Calculated properties

We ran PBEsol on rescaled r2SCAN geometries on Cl trapped at a vacancy of Au in AuAl2 in Fm-3m (Cl next to 8 Al, including the vacancy's formation, Cl taken from HCl with release of H2, removed Au referred to the pure element) (remark: not checked against measurements; it has a very soft mode at the vacancy, so its vibrations are rough) and found that its energy of dissolution (r2SCAN ZPVE included) is 3.40 eV.